Simulation summary

PBEsol gives the neutral Mg vacancy (V(Mg)) in rhombohedral Mg2Pt3Si [R-3m] (24-atom cell) a density of states within about 0.4 eV of the Fermi level of 0.277 states/eV per atom.

HSE06+D3(BJ) gives Zr substituting for In in Bi2Te3-type In2Te3 [R-3m] (1 in 14) a density of states within about 0.4 eV of the Fermi level of 0.162 states/eV per atom.